Relaxed structures from a DFT study of AlMe2(OiPr) adsorbed on bare wurtzite ZnO(10-10)

They can include metastable forms and reference structures, such as a clean host or a free molecule. Learned potentials proposed many of the starting structures, and made any amorphous part.

A slab (AlC5H13O65Zn64), relaxed in r2SCAN+rVV10 with the first 64 atoms held:
148
Lattice="12.9027 0 0 0 10.3924 0 0 0 33" pbc="T T F"
O 1.611 1.972 5
O 4.837 1.972 5
O 8.062 1.972 5
O 11.288 1.972 5
O 1.611 7.168 5
O 4.837 7.168 5
O 8.062 7.168 5
O 11.288 7.168 5
Zn 1.607 0.163 5.344
Zn 4.833 0.163 5.344
Zn 8.059 0.163 5.344
Zn 11.284 0.163 5.344
Zn 1.607 5.359 5.344
Zn 4.833 5.359 5.344
Zn 8.059 5.359 5.344
Zn 11.284 5.359 5.344
Zn 3.224 2.578 5.815
Zn 6.45 2.578 5.815
Zn 9.675 2.578 5.815
Zn 12.901 2.578 5.815
Zn 3.224 7.774 5.815
Zn 6.45 7.774 5.815
Zn 9.675 7.774 5.815
Zn 12.901 7.774 5.815
O 3.22 4.541 5.964
O 6.446 4.541 5.964
O 9.671 4.541 5.964
O 12.897 4.541 5.964
O 3.22 9.737 5.964
O 6.446 9.737 5.964
O 9.671 9.737 5.964
O 12.897 9.737 5.964
O 0.003 1.941 7.765
O 3.228 1.941 7.765
O 6.454 1.941 7.765
O 9.68 1.941 7.765
O 0.003 7.137 7.765
O 3.228 7.137 7.765
O 6.454 7.137 7.765
O 9.68 7.137 7.765
Zn -0.001 5.179 7.878
Zn 3.225 5.179 7.878
Zn 6.45 5.179 7.878
Zn 9.676 5.179 7.878
Zn -0.001 10.376 7.878
Zn 3.225 10.376 7.878
Zn 6.45 10.376 7.878
Zn 9.676 10.376 7.878
Zn 1.616 2.556 8.675
Zn 4.841 2.556 8.675
Zn 8.067 2.556 8.675
Zn 11.293 2.556 8.675
Zn 1.616 7.752 8.675
Zn 4.841 7.752 8.675
Zn 8.067 7.752 8.675
Zn 11.293 7.752 8.675
O 1.612 4.53 8.758
O 4.838 4.53 8.758
O 8.064 4.53 8.758
O 11.289 4.53 8.758
O 1.612 9.726 8.758
O 4.838 9.726 8.758
O 8.064 9.726 8.758
O 11.289 9.726 8.758
O 1.614 1.937 10.562
O 4.845 1.936 10.559
O 8.062 1.933 10.561
O 11.286 1.934 10.56
Zn 1.613 5.171 10.621
Zn 4.827 5.164 10.639
Zn 8.059 5.161 10.636
Zn 11.295 5.165 10.636
O 1.612 7.133 10.552
O 4.821 7.134 10.564
O 8.065 7.135 10.564
O 11.318 7.136 10.572
Zn 8.066 10.349 10.642
Zn 11.285 10.347 10.64
Zn 1.612 10.351 10.635
Zn 4.848 10.35 10.638
Zn 3.233 2.562 11.441
Zn 6.453 2.585 11.449
Zn 9.674 2.584 11.442
Zn 12.898 2.561 11.441
Zn 6.44 7.775 11.443
Zn 9.691 7.774 11.439
O 0.017 4.525 11.548
O 6.444 4.544 11.542
O 9.678 4.543 11.536
Zn 0.035 7.793 11.491
Zn 3.2 7.797 11.472
O 3.23 9.756 11.536
O 12.901 9.752 11.545
O 3.204 4.524 11.556
O 6.455 9.735 11.551
O 9.677 9.732 11.552
O 3.204 7.153 13.34
O 0.002 1.93 13.365
O 3.231 1.937 13.364
O 6.447 1.944 13.362
O 9.672 1.936 13.353
Zn 3.253 5.22 13.431
Zn 12.853 5.218 13.419
O 6.446 7.148 13.36
O 9.686 7.146 13.358
O 0.041 7.156 13.378
Zn 6.452 5.185 13.485
Zn 9.658 5.182 13.48
Zn 0.026 10.321 13.499
Zn 3.21 10.328 13.487
Zn 6.45 10.367 13.499
Zn 9.683 10.361 13.5
Zn 1.617 2.689 13.973
Zn 11.284 2.737 13.981
Zn 4.841 2.751 14.007
Zn 8.063 2.757 13.978
Zn 4.813 7.945 13.986
Zn 11.316 7.948 13.982
Zn 8.066 7.962 13.968
O 4.825 4.575 14.273
O 8.056 4.569 14.31
O 11.285 4.558 14.25
O 1.622 9.723 14.313
O 4.838 9.766 14.31
O 8.066 9.77 14.318
O 11.296 9.764 14.318
O 1.59 4.554 14.369
Zn 1.633 7.834 14.388
O 1.81 6.743 16.016
Al 1.6 4.94 16.165
H 3.369 8.935 16.357
H 4.115 4.393 16.64
H 11.925 5.042 16.626
H 3.136 2.93 16.658
H 0.836 9.169 16.664
C 3.146 3.994 16.948
H 4.17 7.45 16.947
H 12.556 3.448 16.99
C 12.792 4.52 17.037
C 2.038 7.479 17.24
C 3.38 8.18 17.151
H 12.844 7.886 17.516
C 0.884 8.434 17.474
H 3.11 3.986 18.043
H 12.855 4.757 18.106
H 2.073 6.744 18.056
H 3.624 8.687 18.086
H 1.011 8.974 18.415

A slab (AlC5H13O65Zn64), relaxed in r2SCAN+rVV10 with the first 64 atoms held:
148
Lattice="12.9027 0 0 0 10.3924 0 0 0 33" pbc="T T F"
O 1.611 1.972 5
O 4.837 1.972 5
O 8.062 1.972 5
O 11.288 1.972 5
O 1.611 7.168 5
O 4.837 7.168 5
O 8.062 7.168 5
O 11.288 7.168 5
Zn 1.607 0.163 5.344
Zn 4.833 0.163 5.344
Zn 8.059 0.163 5.344
Zn 11.284 0.163 5.344
Zn 1.607 5.359 5.344
Zn 4.833 5.359 5.344
Zn 8.059 5.359 5.344
Zn 11.284 5.359 5.344
Zn 3.224 2.578 5.815
Zn 6.45 2.578 5.815
Zn 9.675 2.578 5.815
Zn 12.901 2.578 5.815
Zn 3.224 7.774 5.815
Zn 6.45 7.774 5.815
Zn 9.675 7.774 5.815
Zn 12.901 7.774 5.815
O 3.22 4.541 5.964
O 6.446 4.541 5.964
O 9.671 4.541 5.964
O 12.897 4.541 5.964
O 3.22 9.737 5.964
O 6.446 9.737 5.964
O 9.671 9.737 5.964
O 12.897 9.737 5.964
O 0.003 1.941 7.765
O 3.228 1.941 7.765
O 6.454 1.941 7.765
O 9.68 1.941 7.765
O 0.003 7.137 7.765
O 3.228 7.137 7.765
O 6.454 7.137 7.765
O 9.68 7.137 7.765
Zn -0.001 5.179 7.878
Zn 3.225 5.179 7.878
Zn 6.45 5.179 7.878
Zn 9.676 5.179 7.878
Zn -0.001 10.376 7.878
Zn 3.225 10.376 7.878
Zn 6.45 10.376 7.878
Zn 9.676 10.376 7.878
Zn 1.616 2.556 8.675
Zn 4.841 2.556 8.675
Zn 8.067 2.556 8.675
Zn 11.293 2.556 8.675
Zn 1.616 7.752 8.675
Zn 4.841 7.752 8.675
Zn 8.067 7.752 8.675
Zn 11.293 7.752 8.675
O 1.612 4.53 8.758
O 4.838 4.53 8.758
O 8.064 4.53 8.758
O 11.289 4.53 8.758
O 1.612 9.726 8.758
O 4.838 9.726 8.758
O 8.064 9.726 8.758
O 11.289 9.726 8.758
O 1.614 1.937 10.561
O 4.846 1.935 10.559
O 8.063 1.934 10.561
O 11.287 1.932 10.56
Zn 1.614 5.17 10.621
Zn 4.828 5.164 10.639
Zn 8.061 5.161 10.636
Zn 11.295 5.165 10.636
O 1.613 7.132 10.553
O 4.822 7.134 10.564
O 8.067 7.135 10.564
O 11.32 7.136 10.573
Zn 4.849 10.35 10.638
Zn 8.068 10.35 10.641
Zn 11.288 10.345 10.641
Zn 1.611 10.351 10.635
Zn 3.235 2.56 11.44
Zn 6.454 2.585 11.448
Zn 9.675 2.584 11.442
Zn 12.899 2.56 11.441
Zn 6.441 7.775 11.443
Zn 9.692 7.774 11.439
O 0.017 4.524 11.548
O 6.445 4.544 11.541
O 9.678 4.543 11.537
Zn 0.038 7.79 11.496
Zn 3.201 7.797 11.472
O 0.001 9.749 11.548
O 6.457 9.734 11.549
O 3.229 9.756 11.535
O 3.205 4.524 11.555
O 9.678 9.732 11.551
O 3.205 7.155 13.34
O 0.003 1.926 13.364
O 3.234 1.933 13.362
O 6.449 1.946 13.361
O 9.673 1.936 13.353
Zn 3.253 5.222 13.43
Zn 12.853 5.215 13.419
O 6.449 7.148 13.361
O 9.688 7.146 13.358
O 0.046 7.153 13.387
Zn 6.454 5.185 13.484
Zn 9.66 5.182 13.481
Zn 0.031 10.317 13.504
Zn 3.209 10.325 13.486
Zn 6.454 10.368 13.495
Zn 9.685 10.361 13.5
Zn 1.619 2.683 13.968
Zn 11.287 2.735 13.981
Zn 4.841 2.752 14.006
Zn 8.066 2.757 13.977
Zn 4.816 7.943 13.991
Zn 11.318 7.946 13.981
Zn 8.068 7.962 13.968
O 4.826 4.576 14.272
O 8.058 4.57 14.311
O 11.286 4.556 14.252
O 1.625 9.718 14.322
O 4.842 9.767 14.301
O 8.068 9.771 14.318
O 11.298 9.762 14.317
O 1.591 4.548 14.362
Zn 1.638 7.83 14.4
O 1.849 6.723 16.02
Al 1.613 4.922 16.159
H 3.607 8.796 16.272
H 3.154 2.903 16.602
H 4.126 4.367 16.637
H 11.942 5.04 16.636
H 4.327 7.217 16.723
H 1.138 9.204 16.77
C 3.155 3.958 16.927
H 12.564 3.438 16.98
C 12.807 4.507 17.036
C 3.628 8.003 17.029
C 2.243 7.416 17.226
C 1.202 8.461 17.571
H 0.224 7.995 17.701
H 3.113 3.912 18.02
H 2.287 6.666 18.029
H 4.006 8.447 17.952
H 12.879 4.734 18.107
H 1.465 8.978 18.497

A slab (AlC5H13O65Zn64), relaxed in r2SCAN+rVV10 with the first 64 atoms held:
148
Lattice="12.9027 0 0 0 10.3924 0 0 0 33" pbc="T T F"
O 1.611 1.972 5
O 4.837 1.972 5
O 8.062 1.972 5
O 11.288 1.972 5
O 1.611 7.168 5
O 4.837 7.168 5
O 8.062 7.168 5
O 11.288 7.168 5
Zn 1.607 0.163 5.344
Zn 4.833 0.163 5.344
Zn 8.059 0.163 5.344
Zn 11.284 0.163 5.344
Zn 1.607 5.359 5.344
Zn 4.833 5.359 5.344
Zn 8.059 5.359 5.344
Zn 11.284 5.359 5.344
Zn 3.224 2.578 5.815
Zn 6.45 2.578 5.815
Zn 9.675 2.578 5.815
Zn 12.901 2.578 5.815
Zn 3.224 7.774 5.815
Zn 6.45 7.774 5.815
Zn 9.675 7.774 5.815
Zn 12.901 7.774 5.815
O 3.22 4.541 5.964
O 6.446 4.541 5.964
O 9.671 4.541 5.964
O 12.897 4.541 5.964
O 3.22 9.737 5.964
O 6.446 9.737 5.964
O 9.671 9.737 5.964
O 12.897 9.737 5.964
O 0.003 1.941 7.765
O 3.228 1.941 7.765
O 6.454 1.941 7.765
O 9.68 1.941 7.765
O 0.003 7.137 7.765
O 3.228 7.137 7.765
O 6.454 7.137 7.765
O 9.68 7.137 7.765
Zn -0.001 5.179 7.878
Zn 3.225 5.179 7.878
Zn 6.45 5.179 7.878
Zn 9.676 5.179 7.878
Zn -0.001 10.376 7.878
Zn 3.225 10.376 7.878
Zn 6.45 10.376 7.878
Zn 9.676 10.376 7.878
Zn 1.616 2.556 8.675
Zn 4.841 2.556 8.675
Zn 8.067 2.556 8.675
Zn 11.293 2.556 8.675
Zn 1.616 7.752 8.675
Zn 4.841 7.752 8.675
Zn 8.067 7.752 8.675
Zn 11.293 7.752 8.675
O 1.612 4.53 8.758
O 4.838 4.53 8.758
O 8.064 4.53 8.758
O 11.289 4.53 8.758
O 1.612 9.726 8.758
O 4.838 9.726 8.758
O 8.064 9.726 8.758
O 11.289 9.726 8.758
O 1.618 1.933 10.552
O 4.815 1.949 10.578
O 8.066 1.934 10.565
O 11.294 1.938 10.561
Zn 11.283 5.15 10.633
Zn 1.625 5.17 10.62
Zn 4.845 5.154 10.636
Zn 8.067 5.157 10.638
O 1.624 7.141 10.56
O 4.836 7.131 10.564
O 8.071 7.133 10.567
O 11.289 7.124 10.556
Zn 1.616 10.357 10.635
Zn 4.838 10.365 10.64
Zn 8.067 10.35 10.643
Zn 11.283 10.36 10.637
Zn 6.447 2.582 11.438
Zn 3.229 7.799 11.449
Zn 6.453 7.778 11.443
Zn 12.901 7.785 11.427
Zn 0.015 2.568 11.46
Zn 3.192 2.573 11.498
Zn 9.686 2.572 11.46
O 0.015 4.534 11.511
O 3.222 4.539 11.541
O 6.455 4.541 11.547
O 9.675 4.533 11.544
Zn 9.688 7.774 11.459
O -0.001 9.739 11.535
O 6.449 9.736 11.549
O 9.679 9.732 11.556
O 3.226 9.755 11.562
O 0.017 1.944 13.336
O 0.006 7.13 13.318
O 6.448 1.939 13.354
O 9.679 1.927 13.371
O 3.154 1.98 13.422
Zn 3.284 5.187 13.429
Zn 12.874 5.166 13.39
O 6.448 7.141 13.361
O 9.7 7.132 13.374
O 3.228 7.152 13.362
Zn 3.211 -0.001 13.506
Zn 6.467 5.173 13.495
Zn 9.685 5.16 13.487
Zn 6.459 10.366 13.497
Zn 9.686 10.351 13.507
Zn 12.899 10.371 13.462
Zn 4.822 2.727 13.975
Zn 8.065 2.754 13.97
Zn 1.6 7.941 13.999
Zn 8.076 7.939 13.976
Zn 11.32 7.925 14.041
Zn 4.841 7.975 13.984
Zn 11.307 2.692 14.051
Zn 1.556 2.611 14.32
O 4.851 4.546 14.282
O 11.307 4.532 14.254
O 8.075 4.564 14.319
O 1.634 4.653 14.302
O 1.599 9.76 14.319
O 4.831 9.788 14.315
O 8.066 9.751 14.319
O 11.306 9.752 14.325
H 11.83 1.269 15.896
H 12.005 5.967 15.999
Al 1.46 4.835 16.107
O 1.018 3.059 16.171
H 0.378 7.186 16.273
H 1.241 0.41 16.453
H 11.328 2.902 16.522
C 0.045 6.165 16.523
C 11.846 1.964 16.751
H 3.966 4.508 16.756
H 3.526 6.202 16.819
C 3.156 5.189 17.027
C 0.381 2.253 17.166
C 1.184 0.987 17.383
H 11.292 1.463 17.547
H 12.722 6.208 17.596
H 2.197 1.231 17.705
H 0.72 0.358 18.145
H 0.363 2.842 18.093
H 3.026 5.138 18.115

A slab (AlC5H13O65Zn64), relaxed in r2SCAN+rVV10 with the first 64 atoms held:
148
Lattice="12.9027 0 0 0 10.3924 0 0 0 33" pbc="T T F"
O 1.611 1.972 5
O 4.837 1.972 5
O 8.062 1.972 5
O 11.288 1.972 5
O 1.611 7.168 5
O 4.837 7.168 5
O 8.062 7.168 5
O 11.288 7.168 5
Zn 1.607 0.163 5.344
Zn 4.833 0.163 5.344
Zn 8.059 0.163 5.344
Zn 11.284 0.163 5.344
Zn 1.607 5.359 5.344
Zn 4.833 5.359 5.344
Zn 8.059 5.359 5.344
Zn 11.284 5.359 5.344
Zn 3.224 2.578 5.815
Zn 6.45 2.578 5.815
Zn 9.675 2.578 5.815
Zn 12.901 2.578 5.815
Zn 3.224 7.774 5.815
Zn 6.45 7.774 5.815
Zn 9.675 7.774 5.815
Zn 12.901 7.774 5.815
O 3.22 4.541 5.964
O 6.446 4.541 5.964
O 9.671 4.541 5.964
O 12.897 4.541 5.964
O 3.22 9.737 5.964
O 6.446 9.737 5.964
O 9.671 9.737 5.964
O 12.897 9.737 5.964
O 0.003 1.941 7.765
O 3.228 1.941 7.765
O 6.454 1.941 7.765
O 9.68 1.941 7.765
O 0.003 7.137 7.765
O 3.228 7.137 7.765
O 6.454 7.137 7.765
O 9.68 7.137 7.765
Zn -0.001 5.179 7.878
Zn 3.225 5.179 7.878
Zn 6.45 5.179 7.878
Zn 9.676 5.179 7.878
Zn -0.001 10.376 7.878
Zn 3.225 10.376 7.878
Zn 6.45 10.376 7.878
Zn 9.676 10.376 7.878
Zn 1.616 2.556 8.675
Zn 4.841 2.556 8.675
Zn 8.067 2.556 8.675
Zn 11.293 2.556 8.675
Zn 1.616 7.752 8.675
Zn 4.841 7.752 8.675
Zn 8.067 7.752 8.675
Zn 11.293 7.752 8.675
O 1.612 4.53 8.758
O 4.838 4.53 8.758
O 8.064 4.53 8.758
O 11.289 4.53 8.758
O 1.612 9.726 8.758
O 4.838 9.726 8.758
O 8.064 9.726 8.758
O 11.289 9.726 8.758
O 1.635 1.944 10.561
O 4.848 1.931 10.55
O 8.082 1.941 10.558
O 11.334 1.947 10.582
Zn 1.586 5.151 10.636
Zn 4.847 5.165 10.613
Zn 11.261 5.152 10.637
O 1.603 7.131 10.564
O 4.837 7.133 10.554
O 8.06 7.118 10.566
O 11.28 7.131 10.557
Zn 1.614 10.37 10.634
Zn 4.845 10.356 10.637
Zn 8.077 10.358 10.633
Zn 11.302 10.366 10.644
Zn 8.047 5.143 10.652
Zn 6.447 2.593 11.426
Zn 9.705 2.576 11.441
Zn 3.221 7.79 11.423
Zn 9.673 7.778 11.444
Zn 12.891 7.807 11.43
Zn 0.059 2.569 11.52
Zn 3.244 2.57 11.489
O 3.237 4.539 11.489
O 12.872 4.529 11.519
Zn 6.447 7.741 11.456
O 3.229 9.741 11.542
O 6.463 9.7 11.523
O 9.653 4.536 11.571
O 6.422 4.555 11.595
O 9.685 9.738 11.555
O 0.01 9.765 11.572
O 6.544 1.93 13.284
O 3.285 7.147 13.337
O 12.848 7.157 13.326
O 9.721 1.948 13.364
O 3.257 1.965 13.353
Zn 3.211 5.176 13.352
Zn 12.819 5.182 13.44
O 6.386 7.095 13.393
O 9.675 7.133 13.361
Zn 6.53 10.357 13.424
Zn 0.058 0.012 13.536
Zn 3.166 0.007 13.471
O 0.142 1.99 13.456
Zn 6.347 5.113 13.536
Zn 9.639 5.166 13.521
Zn 9.683 10.374 13.504
Zn 1.606 7.854 13.945
Zn 11.368 2.727 13.978
Zn 8.114 2.782 13.957
Zn 8.031 7.892 13.968
Zn 11.269 8.013 13.964
Zn 4.83 8.074 13.958
Zn 4.924 2.29 14.25
O 1.582 4.727 14.173
Zn 1.74 2.833 14.3
O 11.25 4.542 14.324
O 7.995 4.584 14.346
O 1.636 9.668 14.325
O 8.083 9.707 14.309
O 11.315 9.818 14.328
O 4.862 9.889 14.276
O 4.702 4.417 14.4
H 5.574 1.164 16.05
O 2.712 3.033 16.082
Al 4.293 3.907 16.071
H 0.389 1.677 16.251
C 5.539 2.232 16.31
H 6.572 2.575 16.431
H 0.336 4.201 16.599
H 1.749 0.729 16.859
C 1.099 1.576 17.084
H 5.097 2.189 17.317
C 1.893 2.856 17.251
H 4.018 6.158 17.251
C 1.001 4.067 17.458
C 4.572 5.237 17.464
H 5.629 5.513 17.536
H 1.599 4.974 17.562
H 0.516 1.354 17.979
H 2.564 2.747 18.115
H 0.393 3.945 18.357
H 4.261 4.909 18.46

The free adsorbate (AlC5H13O), relaxed in r2SCAN+rVV10:
20
AlC5H13O
Al -0.55 -1.331 -0.123
C -2.168 -2.169 -0.793
H -1.952 -2.921 -1.557
H -2.858 -1.441 -1.223
H -2.702 -2.692 0.005
C 1.04 -2.308 0.437
H 1.573 -2.708 -0.432
H 0.792 -3.171 1.062
H 1.751 -1.691 0.99
C -0.301 2.524 0.935
C 0.411 1.303 0.381
C 1.319 1.657 -0.786
O -0.563 0.364 -0.04
H 0.416 3.265 1.294
H -0.954 2.242 1.761
H -0.914 2.98 0.155
H 1.027 0.863 1.18
H 1.835 0.768 -1.155
H 0.726 2.076 -1.602
H 2.072 2.39 -0.49
